Simulation summary

PBEsol on r²SCAN+rVV10 geometries run on short-circuited HfN(111)/wz-ZnO(0001)/HfN(111) heterostructure with each electrode terminated by its Hf plane, thickness 8 cation planes, NaCl-type HfN strained to the film, monodomain (remark: not checked against measurements; an interface reacted; sensitive to the k-mesh; a band edge is near the Fermi level in r2SCAN+rVV10, so carriers may spill into the film) finished: out-of-plane internal field E_int in the film (positive if parallel to the polarization) = -0.9 MV/cm
PBE0-D3(BJ)/SMD//B3LYP-D4 run on Si–O bond cleavage in the silicon oxynitride cluster model Si(NH2)2(OH)-OSiH3 by H3PO4 together with H3O⁺ in aqueous solution, 3 additional explicit water molecules, 1 M preassociated etchant, associative pathway (remark: this method missed its lab check; probably overstates the barrier, as another protonated group would leave first) finished: maximum Gibbs energy rise from the reactants or any minimum to a later transition state at 25 °C = 53.2 kJ/mol, log₁₀(k_TST/s⁻¹) per bond (25 °C, [preassociated etchant] = 1 M) = 3.5